Computed values

DFT-r2SCAN predicts that Mn2Os3Si (100) (Immm) (slab: large) has a meta-GGA (r2SCAN) adsorption energy for *N of -0.85 eV, a meta-GGA (r2SCAN) adsorption energy for *O of -0.97 eV and a difference in adsorption energies (N minus O) at the r²SCAN level of 0.12 eV.

DFT-r2SCAN gives the (100) surface of Ni6B5 (Pnma) (slab: large) a meta-GGA (r2SCAN) adsorption energy for *N of -0.82 eV, a meta-GGA (r2SCAN) adsorption energy for *O of -0.63 eV and a difference in adsorption energies (N minus O) at the r²SCAN level of -0.18 eV.

DFT-r2SCAN gives MnIr2 (103) (I4/mmm) (slab: large) a meta-GGA (r2SCAN) adsorption energy for *N of -0.26 eV, a meta-GGA (r2SCAN) adsorption energy for *O of -0.38 eV and a difference in adsorption energies (N minus O) at the r²SCAN level of 0.12 eV.

DFT-r2SCAN gives the (100) surface of Mo2OsIrN (Pmma) (slab: large) a meta-GGA (r2SCAN) adsorption energy for *N of -0.91 eV, a meta-GGA (r2SCAN) adsorption energy for *O of -0.06 eV and a difference in adsorption energies (N minus O) at the r²SCAN level of -0.85 eV.

DFT-r2SCAN gives Mo2OsIr2N (0001) (P3m1) (slab: large) a meta-GGA (r2SCAN) adsorption energy for *N of -0.39 eV, a meta-GGA (r2SCAN) adsorption energy for *O of 0.79 eV and a difference in adsorption energies (N minus O) at the r²SCAN level of -1.18 eV.

DFT-r2SCAN predicts that the (221) surface of PmB4 (P4/mbm) has a meta-GGA (r2SCAN) adsorption energy for *N of -1.54 eV.

DFT-r2SCAN gives Tc3C (P-6m2) (slab: large) (remark: −1.84 eV on another face) a meta-GGA (r2SCAN) adsorption energy for *N of -2.08 eV.

DFT-r2SCAN predicts that CaLuTl2 (100) (P4/mmm) has a meta-GGA (r2SCAN) adsorption energy for *N of -1.66 eV.

DFT-r2SCAN predicts that MnFe3 (001) (P4/mmm) (slab: large) has a meta-GGA (r2SCAN) adsorption energy for *N of -1.76 eV, a meta-GGA (r2SCAN) adsorption energy for *O of -1.56 eV and a difference in adsorption energies (N minus O) at the r²SCAN level of -0.20 eV.

DFT-r2SCAN gives Mo2Os2N (10-10) (P63/mmc) (slab: large) a meta-GGA (r2SCAN) adsorption energy for *N of -1.53 eV, a meta-GGA (r2SCAN) adsorption energy for *O of -1.47 eV and a difference in adsorption energies (N minus O) at the r²SCAN level of -0.07 eV.

DFT-r2SCAN predicts that the (001) surface of V2Mn7Rh2Ir8 (Immm) (slab: large) has a meta-GGA (r2SCAN) adsorption energy for *N of -1.18 eV, a meta-GGA (r2SCAN) adsorption energy for *O of -0.55 eV and a difference in adsorption energies (N minus O) at the r²SCAN level of -0.64 eV.

DFT-r2SCAN gives Ta2TcB2 (001) (Pmmn) a meta-GGA (r2SCAN) adsorption energy for *N of -1.65 eV.

DFT-r2SCAN predicts that Mo6Os7Pt2N3 (001) (Cm) (slab: large) has a meta-GGA (r2SCAN) adsorption energy for *N of -0.99 eV, a meta-GGA (r2SCAN) adsorption energy for *O of 0.04 eV and a difference in adsorption energies (N minus O) at the r²SCAN level of -1.02 eV.

DFT-r2SCAN predicts that HfNb3In10 (Amm2) (slab: large) (remark: −2.16 eV on another face) has a meta-GGA (r2SCAN) adsorption energy for *N of -1.19 eV.

DFT-r2SCAN predicts that B2 nickel monosilicide (Pm-3m) has a meta-GGA (r2SCAN) adsorption energy for *N of -0.14 eV.

DFT-r2SCAN predicts that OsIr (0001) (P-6m2) (slab: large) has a meta-GGA (r2SCAN) adsorption energy for *N of -1.19 eV, a meta-GGA (r2SCAN) adsorption energy for *O of -0.30 eV and a difference in adsorption energies (N minus O) at the r²SCAN level of -0.88 eV.

DFT-r2SCAN predicts that Ni7B3 (P63mc) (slab: large) (remark: −1.00 eV on another face) has a meta-GGA (r2SCAN) adsorption energy for *N of -0.79 eV.

DFT-r2SCAN predicts that Ru8B3 (P63/mmc) (slab: large) (remark: −1.36 eV on another face) has a meta-GGA (r2SCAN) adsorption energy for *N of -0.92 eV.

DFT-r2SCAN gives the (100) surface of Fe2MnAl (I4/mmm) (slab: large) a meta-GGA (r2SCAN) adsorption energy for *N of -1.95 eV, a meta-GGA (r2SCAN) adsorption energy for *O of -1.47 eV and a difference in adsorption energies (N minus O) at the r²SCAN level of -0.49 eV.

DFT-r2SCAN predicts that Mn3Rh2Ir2 (001) (I4/mmm) (slab: large) has a meta-GGA (r2SCAN) adsorption energy for *N of -0.86 eV, a meta-GGA (r2SCAN) adsorption energy for *O of 0.21 eV and a difference in adsorption energies (N minus O) at the r²SCAN level of -1.07 eV.

DFT-r2SCAN gives Tc3Ge (10-10) (P63/mmc) (slab: large) a meta-GGA (r2SCAN) adsorption energy for *N of -1.22 eV, a meta-GGA (r2SCAN) adsorption energy for *O of -1.02 eV and a difference in adsorption energies (N minus O) at the r²SCAN level of -0.20 eV.